First-principles data

r2SCAN meta-GGA gives CrInSe<sub>2</sub> in R3m a states at the Fermi level of 0.15 per eV per atom.
r2SCAN meta-GGA predicts that GaCoCu<sub>2</sub> in F-43m has a states at the Fermi level of 0.34 per eV per atom.